DFT results

Y₃Mg₄Ag₄ in Immm was studied in r2SCAN, where its modulus of rigidity equals 14.0 GPa, its modulus of elasticity equals 39.1 GPa, its ν equals 0.39, its ρ equals 5.21 g/cm^3, its B equals 58.7 GPa and its A^U equals 3.3.

Within r2SCAN, CaInNbO₅ in C2/c is found to have an energy separation between the two highest valence bands of 0.35 eV.